Calculated properties

Hf₃Zr₃TiN₈ [#166], neutral antisite Ti on the Hf sublattice, 30-atom simulation cell; mTASK; density of electronic states g(E) within roughly 0.4 eV on either side of the Fermi level: 0.214 states/eV per atom
Ca2Pd4InSn, (10-10) film, about 8 Å thick, with Sr for the outermost Ca; PBEsol (remark: doubtful); density of electronic states g(E) within roughly 0.2 eV on either side of the Fermi level: 0.483 states/eV per atom
Hf₃Ru₄Fe [#123], neutral vacant Fe site, 32-atom simulation cell; PBEsol; density of electronic states g(E) within roughly 0.4 eV on either side of the Fermi level: 0.594 states/eV per atom; spin polarization near the Fermi level: 12.97 %; total spin magnetic moment of the cell: 11.06 μB; largest atomic spin magnetic moment: 3.090 μB
Mg3Ga2SnO8 [Cm], neutral Sn interstitial, 28-atom cell, from the pure elements; r2SCAN; E_f: 7.7 eV
InAl₂NP₂ [#44]; r2SCAN; electron band mass: 0.19 m₀
Pt₂Cu [#63]; r2SCAN; computed band gap E_g: 0.0 eV
TiAuCuIn [#216]; MACE-MPA-0 (machine-learned potential); bulk modulus B: 120 GPa
PtAu2Cu4 [I4/mmm], Ag substituting for Pt, 1 in 4; HSE06; density of electronic states g(E) within roughly 0.4 eV on either side of the Fermi level: 0.231 states/eV per atom
Ta₂VSi₂(100) surface [#127], 9.7-Å-thick slab; r2SCAN; density of electronic states g(E) within roughly 0.2 eV on either side of the Fermi level: 0.678 states/eV per atom
Cr5S8 [C2/m], Se substituting for S (site 2 of 3), 1 in 16; HSE06 (remark: not the ground state); ΔE_sub: 0.2 eV
YRhPdZn(110) surface [#216], 11.4-Å-thick slab; r2SCAN; work function φ: 3.6 eV
Ba5Ag2Sn [Fmmm], neutral Ba vacancy (site 1 of 3), 32-atom cell; HISS; density of electronic states g(E) within roughly 0.4 eV on either side of the Fermi level: 0.724 states/eV per atom
Pd2AuSe3 [P-3m1], Sb substituting for Au, 1 in 6; LDA; density of electronic states g(E) within roughly 0.4 eV on either side of the Fermi level: 0.295 states/eV per atom
Rb2NaTlF6 [Fm-3m], neutral Tl vacancy, 40-atom cell; PBEsol (remark: doubtful: the cell's symmetry or starting geometry may have kept it from a lower structure); computed highest occupied to lowest unoccupied eigenvalue gap: 0.000 eV
RbNa₂TaSe₄ [#121], Br atom occupying a Se lattice site, 1 of 16 replaced; HSE06; computed maximum gap around the Fermi energy: 1.949 eV; computed highest occupied to lowest unoccupied eigenvalue gap: 0.782 eV; largest atomic spin magnetic moment: 0.638 μB
In₂BPAs₂(010) surface [#44], 7.8-Å-thick slab; PBEsol; density of electronic states g(E) within roughly 0.2 eV on either side of the Fermi level: 0.214 states/eV per atom
NaAgF₂(100) surface [#12], 13.6-Å-thick slab; HSE06; computed band gap E_g: 3.6 eV
TiIrCuAl [#216], Co atom occupying an Ir lattice site, 1 of 8 replaced; r2SCAN; density of electronic states g(E) within roughly 0.4 eV on either side of the Fermi level: 0.630 states/eV per atom
YZnGa2 [P4/mmm], neutral Zn-on-Ga antisite, 32-atom cell; BEEF-vdW; density of electronic states g(E) within roughly 0.4 eV on either side of the Fermi level: 0.376 states/eV per atom
RhAsP(001) surface [#4], 13.7-Å-thick slab; HSE12 (remark: doubtful: it includes the strain energy of another functional's geometry); surface energy σ: 1.3 J m-2
HfW3C4 [C2/m], (010) surface, 6.2 Å film; r2SCAN; work function φ: 4.2 eV
MnCo3Al2 [P4/mmm], Ge substituting for Al, 1 in 8; r2SCAN; ΔE_sub: 0.6 eV
HfTiSnS6 [R3]; MS1; computed band gap E_g: 0.6 eV
Gd₃CuO₆(110) surface [#2], 5.9-Å-thick slab; r2SCAN (remark: doubtful: the cells may differ in a second way, such as a distortion that only some of them made, so their differences needn't come from the stated change); EA: 4.6 eV
B₅PAs₂Sb₂(010) surface [#44], 3.5-Å-thick slab; r2SCAN; average nearest-neighbor distance ⟨d_NN⟩: 1.998 angstrom; extent of the slab's atomic coordinates along the surface normal: 3.832 angstrom; min. internuclear distance: 1.837 angstrom
Au₈ZnAl₂(100) surface [#2], 9.0-Å-thick slab; HSE06; computed band gap E_g: 0.0 eV
Sn₂STe(010) surface [#26], 4.6-Å-thick slab; HISS (remark: doubtful: the cells may differ in a second way, such as a distortion that only some of them made, so their differences needn't come from the stated change); computed band gap E_g: 2.0 eV
wurtzite MgTe [P63mc], Ge substituting for Te, 1 in 18; PBE0; total spin magnetic moment of the cell: 2 μB; largest atomic spin magnetic moment: 0.557 μB
Ba₂CdAsBi(110) surface [#36], 18.3-Å-thick slab; HISS (remark: doubtful: it includes the strain energy of another functional's geometry); surface energy σ: 0.6 J m-2
NiSe [#166], Cu atom occupying a Ni lattice site, 1 of 14 replaced; rVV10; density of electronic states g(E) within roughly 0.4 eV on either side of the Fermi level: 0.841 states/eV per atom
cubic CaSiO3 perovskite [Pm-3m], Mg substituting for Si, 1 in 8; r2SCAN (remark: doubtful: the cell's symmetry or starting geometry may have kept it from a lower structure); mean dopant–neighbour distance over the 6 closest atoms: 1.951 angstrom
La₂PAs [#166]; PET-OMat-S (machine-learned potential); isotropic shear modulus μ (Hill approximation): 38.07 GPa; modulus of elasticity (Hill average): 96.08 GPa; elastic stiffness coefficient c11: 114.8 GPa; elastic stiffness coefficient c12: 37.78 GPa; elastic stiffness coefficient c13: 49.08 GPa; elastic stiffness coefficient c33: 103.6 GPa